We ran DFT-r2SCAN on In5As3S3 (Pmm2) and found that its volumetric mass density is 4.72 g cm⁻³, its E_hull (compound itself excluded from the hull) is 43 meV per atom and its cohesive energy is 3.20 eV/atom.

When ScHfRh2 (Fm-3m, no. 225) is calculated with DFT-r2SCAN, the volumetric mass density is 10.54 g cm⁻³, the E_hull (compound itself excluded from the hull) is 23 meV per atom and the Fermi-level density of states is 0.78 per eV per atom.

When BaPd2In3 (P6/mmm) is calculated with DFT-r2SCAN, the volumetric mass density is 8.03 g cm⁻³, the E_hull (compound itself excluded from the hull) is 47 meV per atom, the cohesive energy is 3.51 eV/atom and the Fermi-level density of states is 0.58 per eV per atom.

We ran DFT-r2SCAN on Tm4B3C4 (P-1, no. 2) and found that its volumetric mass density is 8.84 g cm⁻³, its E_hull (compound itself excluded from the hull) is -12 meV per atom and its Fermi-level density of states is 0.15 per eV per atom.

When TiNi2B4 (Immm, no. 71) is calculated with DFT-r2SCAN, the volumetric mass density is 6.04 g cm⁻³, the E_hull (compound itself excluded from the hull) is 38 meV per atom, the cohesive energy is 6.09 eV/atom and the Fermi-level density of states is 0.38 per eV per atom.

When ZrVO4 (C2/c, no. 15) is calculated with r2SCAN+U, the volumetric mass density is 5.46 g cm⁻³.

When Pt3Au2 (R-3m, no. 166) is calculated with DFT-r2SCAN, the volumetric mass density is 20.15 g cm⁻³, the E_hull (compound itself excluded from the hull) is 26 meV per atom, the cohesive energy is 4.75 eV/atom and the Fermi-level density of states is 0.89 per eV per atom.

When W6Mo (R-3, no. 148) is calculated with DFT-r2SCAN, the volumetric mass density is 17.92 g cm⁻³, the E_hull (compound itself excluded from the hull) is 4 meV per atom, the cohesive energy is 7.63 eV/atom and the Fermi-level density of states is 0.40 per eV per atom.

We ran DFT-r2SCAN on Ag8Al (I4/mmm) and found that its volumetric mass density is 9.65 g cm⁻³, its E_hull (compound itself excluded from the hull) is 24 meV per atom, its cohesive energy is 2.96 eV/atom and its Fermi-level density of states is 0.27 per eV per atom.

We ran DFT-r2SCAN on Sr2NiSi (P2_1/m, no. 11) and found that its volumetric mass density is 4.03 g cm⁻³, its E_hull (compound itself excluded from the hull) is 90 meV per atom, its cohesive energy is 3.57 eV/atom and its Fermi-level density of states is 0.33 per eV per atom.

When Cd2ZnSe3 (Imm2, no. 44) is calculated with r2SCAN+rVV10, the volumetric mass density is 5.55 g cm⁻³, the E_hull (compound itself excluded from the hull) is 7 meV per atom and the cohesive energy is 2.82 eV/atom.

We ran DFT-r2SCAN on ZrHg (P4/mmm, no. 123) and found that its volumetric mass density is 11.35 g cm⁻³, its E_hull (compound itself excluded from the hull) is -50 meV per atom and its Fermi-level density of states is 0.55 per eV per atom.

When CaZn10Al2 (Fmmm, no. 69) is calculated with DFT-r2SCAN, the volumetric mass density is 6.07 g cm⁻³, the E_hull (compound itself excluded from the hull) is 50 meV per atom, the cohesive energy is 1.98 eV/atom and the Fermi-level density of states is 0.22 per eV per atom.

When tin hypothiodiphosphate (Sn2P2S6) (R-3, no. 148) is calculated with r2SCAN+rVV10, the volumetric mass density is 3.39 g cm⁻³, the E_hull (compound itself excluded from the hull) is 65 meV per atom and the cohesive energy is 3.61 eV/atom. In experiments on Sn2P2S6 (Pc), the density is 3.54 g/cm³ (298 K).

When BiMg2VO6 (Pnma) is calculated with DFT-r2SCAN, the volumetric mass density is 5.09 g cm⁻³, the E_hull (compound itself excluded from the hull) is 4 meV per atom and the cohesive energy is 5.22 eV/atom. In the lab, BiMg2VO6 (Cmcm) shows a density of 5.093 g/cm³ (single crystal, calculated from X-ray cell, single-crystal X-ray diffraction).

We ran DFT-r2SCAN on Ni2CuB (C2/m, no. 12) and found that its volumetric mass density is 8.38 g cm⁻³, its E_hull (compound itself excluded from the hull) is 43 meV per atom, its cohesive energy is 5.02 eV/atom and its Fermi-level density of states is 0.40 per eV per atom.

We ran DFT-r2SCAN on ScIn3S6 (R3) and found that its volumetric mass density is 4.38 g cm⁻³, its E_hull (compound itself excluded from the hull) is 38 meV per atom and its cohesive energy is 3.98 eV/atom.

We ran r2SCAN+rVV10 on Tl4As2O7 (C2/c, no. 15) and found that its volumetric mass density is 7.88 g cm⁻³, its E_hull (compound itself excluded from the hull) is 10 meV per atom and its cohesive energy is 3.95 eV/atom.

When V12CoGa3 (Pmmm, no. 47) is calculated with DFT-r2SCAN, the volumetric mass density is 6.94 g cm⁻³, the E_hull (compound itself excluded from the hull) is 36 meV per atom, the cohesive energy is 4.54 eV/atom and the Fermi-level density of states is 1.07 per eV per atom.

When TbZnSn2 (P4/nmm, no. 129) is calculated with DFT-r2SCAN, the volumetric mass density is 8.26 g cm⁻³, the E_hull (compound itself excluded from the hull) is 27 meV per atom and the Fermi-level density of states is 0.38 per eV per atom.

We ran DFT-r2SCAN on Fe5Al6 (Immm, no. 71) and found that its volumetric mass density is 5.02 g cm⁻³, its E_hull (compound itself excluded from the hull) is 48 meV per atom, its cohesive energy is 4.28 eV/atom and its Fermi-level density of states is 0.40 per eV per atom.

When PrNi4As2 (P4_2/mnm, no. 136) is calculated with DFT-r2SCAN, the volumetric mass density is 8.55 g cm⁻³, the E_hull (compound itself excluded from the hull) is 56 meV per atom and the Fermi-level density of states is 0.78 per eV per atom.

We ran DFT-r2SCAN on Zn4Al (R-3m) and found that its volumetric mass density is 6.52 g cm⁻³, its E_hull (compound itself excluded from the hull) is 27 meV per atom, its cohesive energy is 1.87 eV/atom and its Fermi-level density of states is 0.28 per eV per atom.

We ran DFT-r2SCAN on Ti2Cr3Si (P6_3/mmc, no. 194) and found that its volumetric mass density is 5.86 g cm⁻³, its E_hull (compound itself excluded from the hull) is 140 meV per atom, its cohesive energy is 4.30 eV/atom and its Fermi-level density of states is 0.89 per eV per atom.

We ran DFT-r2SCAN on K3Ta2O7 (I4/mmm, no. 139) and found that its volumetric mass density is 5.66 g cm⁻³, its E_hull (compound itself excluded from the hull) is 63 meV per atom, its cohesive energy is 5.79 eV/atom and its Fermi-level density of states is 0.17 per eV per atom.

We ran DFT-r2SCAN on CuAsO4 (Cmcm, no. 63) and found that its volumetric mass density is 5.14 g cm⁻³, its E_hull (compound itself excluded from the hull) is 94 meV per atom, its cohesive energy is 3.95 eV/atom and its Fermi-level density of states is 0.22 per eV per atom.

When spiroffite (Mn2Te3O8) is calculated with DFT-r2SCAN, the volumetric mass density is 5.06 g cm⁻³, the E_hull (compound itself excluded from the hull) is 25 meV per atom and the cohesive energy is 4.17 eV/atom.

When CdSb-type zinc monoarsenide is calculated with DFT-r2SCAN, the volumetric mass density is 6.00 g cm⁻³, the E_hull (compound itself excluded from the hull) is 23 meV per atom and the cohesive energy is 2.36 eV/atom.

We ran DFT-r2SCAN on MgCdSn2P4 (I-4) and found that its volumetric mass density is 4.10 g cm⁻³, its E_hull (compound itself excluded from the hull) is -1 meV per atom and its cohesive energy is 3.15 eV/atom.

We ran DFT-r2SCAN on Ti4ZnGa5 (P4/m, no. 83) and found that its volumetric mass density is 6.56 g cm⁻³, its E_hull (compound itself excluded from the hull) is 12 meV per atom, its cohesive energy is 3.92 eV/atom and its Fermi-level density of states is 0.48 per eV per atom.

When CaNb2Tc3 (P4/mmm, no. 123) is calculated with DFT-PBEsol, the volumetric mass density is 8.41 g cm⁻³, the E_hull (compound itself excluded from the hull) is 283 meV per atom and the Fermi-level density of states is 1.36 per eV per atom.

We ran DFT-r2SCAN on Y5ZrN6 (C2/m, no. 12) and found that its volumetric mass density is 6.08 g cm⁻³, its E_hull (compound itself excluded from the hull) is -11 meV per atom, its cohesive energy is 6.56 eV/atom and its Fermi-level density of states is 0.13 per eV per atom.